First-principles data

Task: estimate the r2SCAN meta-GGA result for Rb2Sr2GeNb2O10 (Ccce, No. 68).
Answer: volume 13.9 Å³/atom

Task: estimate the r2SCAN meta-GGA result for U2ZrO4Cl8 (P-1, No. 2).
Answer: volume 26.1 Å³/atom

Q: What does HSE06 hybrid DFT give for RbCa2Mo2O8(OH)·H2O (Cc, No. 9)?
A: The volume is 15.0 Å³/atom.

Q: What does r2SCAN+rVV10 give for Cd2(OH)F3·H2O (P1, No. 1)?
A: The volume is 10.9 Å³/atom.

Task: estimate the r2SCAN meta-GGA result for Y8N7F (Fm-3m, No. 225).
Answer: volume 14.6 Å³/atom

Task: estimate the r2SCAN meta-GGA result for Ta2Ni21B6 (Fm-3m).
Answer: volume 9.8 Å³/atom

Task: estimate the r2SCAN+rVV10 result for YBiO4 (P2/c, No. 13).
Answer: volume 13.0 Å³/atom

Q: What does r2SCAN meta-GGA give for indium antimonate (I41md, No. 109)?
A: The volume is 12.3 Å³/atom.

Q: What does r2SCAN meta-GGA give for Er6MgGe2S14 (P3, No. 143)?
A: The volume is 20.7 Å³/atom.

Task: estimate the r2SCAN meta-GGA result for KLa16Au24Al7 (Cm).
Answer: volume 24.5 Å³/atom

Task: estimate the r2SCAN meta-GGA result for Y2ThNi2 (Immm, No. 71).
Answer: volume 22.8 Å³/atom

Task: estimate the r2SCAN meta-GGA result for HoReB4 (Pbam).
Answer: volume 10.2 Å³/atom